First-principles data

[PET-OMat-S (machine-learned potential)] Cr3Fe (P63/mmc) (remark: without LO-TO splitting): highest zone-center phonon = 285 cm⁻¹